We ran HSE06@PBE on Se substituting for I in Ba2OI2 (space group Ibam) (25% Se) and found that its calculated largest gap near EF is 2.454 eV, its calculated E_LUMO − E_HOMO is 1.135 eV, its net spin magnetic moment per cell is 1 Bohr magnetons and its largest local magnetic moment (spin contribution) is 0.307 Bohr magnetons.
We ran DFT (PBE) on the (11-20) surface of Sr2H3I (space group P-3m1) (4.2 Å film) and found that its electron affinity (EA) is 1.51 eV.
When a trigonal GaAlNP(11-20) slab (space group P3m1, No. 156) (5.2 Å thick layer) is calculated with DFT (PBE), the average distance from each atom to its closest neighbor is 2.000 Å, the extent of the slab's atomic coordinates along the surface normal is 4.375 Å and the closest atom–atom distance is 1.832 Å.
We ran LAK on InGaSc3AlN6 (space group Cm) (remark: doubtful: it includes the strain energy of another functional's geometry) and found that its enthalpy of mixing ΔH_mix from the Cm end members InGaAl₄N₆ and InGaSc₄N₆ is 55.17 meV/atom.
When a monoclinic Li₃AlGa₂O₆(100) slab (space group C2/m, No. 12) (12.6 Å thick layer) is calculated with PBE+D3(BJ) (remark: doubtful: the gap is so narrow that the bands may be crossed or inverted), the calculated smallest valence-to-conduction band gap at the same k-point is 0.218 eV.
When Al (Fm-3m) is measured, the vacancy formation energy is 0.7 eV (approximate value). When a neutral vacancy (V_Al) in α-Al (36-atom supercell, elemental reference states) is calculated with PET-OMat-S (machine-learned potential), the E_f is 0.53 eV.
When hexagonal Sr₂H₃NSe₆ (space group P-62m, No. 189) is calculated with PET-MAD-S 1.6+D3(BJ) (machine-learned potential), the volume per atom is 21.3 Å^3/atom.
Measurements on bulk ZnSe (F-43m) find a band gap of 2.8 eV (0 K). When a cubic ZnSe(110) slab (12.2 Å thick layer) is calculated with DFT (PBEsol), the calculated smallest valence-to-conduction band gap at the same k-point is 1.704 eV.
When In substituting for Ge in WGeSi (space group I4mm) (1 in 9) is calculated with DFT (PBEsol), the N(E) within ~0.4 eV of EF is 0.221 states/eV per atom.
We ran DFT (PBE) on a neutral Hf vacancy (V_Hf) in a sheet of HfS₂ (supercell of 36 atoms, under sulfur-rich conditions) and found that its E_f is 2.52 eV.
We ran PET-OMat-S+D3(BJ) (machine-learned potential) on a neutral native Sb interstitial (Sbᵢ) in triclinic BiSb₃S₃Te₃ (space group P1, No. 1) (30-atom supercell, elemental reference states) and found that its E_f is 1.69 eV.
We ran LAK on triclinic Pb₂BiSb₃O₆S₆ (space group P1, No. 1) and found that its mh* (harmonic average over directions) is 1.633 m_e.
We ran DFT (PBEsol) on neutral antisite Ni on the Pd sublattice (Ni_Pd) in tetragonal FePdNi₂ (space group P4/mmm, No. 123) (32-atom supercell, elemental reference states) and found that its E_f is 0.02 eV.
We ran DFT (LDA) on a neutral O vacancy (V_O) (next to 6 Mg) in trigonal Mg₂ZnO₃ (space group P-3m1, No. 164) (+1.2% biaxial strain in the (0001) plane (cubic {111}), 24-atom supercell) and found that its calculated largest gap near EF is 1.225 eV and its calculated E_LUMO − E_HOMO is 1.150 eV.
When a hexagonal LiC₆(10-10) slab (space group P6/mmm, No. 191) (7.5 Å thick layer) is calculated with rSCAN, the N(E) within ~0.2 eV of EF is 0.268 states/eV per atom.
When P-site Se (Se_P) in rhombohedral Al₂PAs (space group R3m, No. 160) (1 out of 7) is calculated with MS2 (remark: doubtful: it includes the strain energy of another functional's geometry), the substitution energy E_sub is 0.85 eV.